DFT results

A Si dangling bond (backed by three Si, a centre of the Pb family) near the interface of SiO<sub>2</sub> on Si<sub>0.75</sub>Ge<sub>0.25</sub>(110) strained to the silicon lattice (0.9 Å into the Si0.75Ge0.25 from interface 1, total charge 0, reaction: Si• + HCl → Si-Cl + H) was studied in LC-ωPBE + transition-state theory with a kT/h prefactor (remark: one path at one site in one model; the released atom ends up bonded, not free; not checked against measurements), where its log10 of the zero-point-corrected forward rate per second (at 125 °C) equals 10.0 and its log10 of the zero-point-corrected forward rate per second (at 400 °C) equals 11.4. Within r2SCAN+rVV10 + transition-state theory with a kT/h prefactor, an O dangling bond (backed by one Si) near the interface of SiO2 on Si(001) (3.8 Å into the amorphous SiO2 from interface 1, total charge 0, reaction: O-H + H′2 → O-H′ + HH′) (remark: one path at one site in one model; the reactants have a lower arrangement; the same calculation in HSE06 missed its lab check) is found to have a log10 of the zero-point-corrected forward rate per second (at 125 °C) of -20.8 and a log10 of the zero-point-corrected forward rate per second (at 400 °C) of -6.8. Within HISS + transition-state theory with a kT/h prefactor, an O vacancy near the interface of SiO2 on the polar faces of 4H-SiC (5.2 Å into the amorphous SiO2 from interface 1, the Si face, (0001), of 4H-SiC against SiO2, total charge 0, reaction: Si-Si + H2 → Si-H + H-Si) (remark: one path at one site in one model; not checked against measurements) is found to have a log10 of the zero-point-corrected forward rate per second (at 125 °C) of -14.0, a log10 of the zero-point-corrected forward rate per second (at 400 °C) of -2.8, a log10 of the zero-point-corrected reverse rate per second (at 125 °C) of -32.6 and a log10 of the zero-point-corrected reverse rate per second (at 400 °C) of -13.8.